Calculated properties

Ti3VSi2Ge2 (#47), -0.8% (001) biaxial strain by DFT (r2SCAN) => a-axis length 3.551 Å, unit cell dimension b 4.402 Å, c 7.521 Å, ρ 5.593 g cm⁻³, average nearest-neighbor distance ⟨d_NN⟩ 2.574 Å, shortest V–X distance (X in the first shell) 2.551 Å
AuInSSe (#156) by PBE+D3(BJ) => a-axis length 4.264 Å, c 6.725 Å, ρ 6.631 g cm⁻³, average nearest-neighbor distance ⟨d_NN⟩ 2.556 Å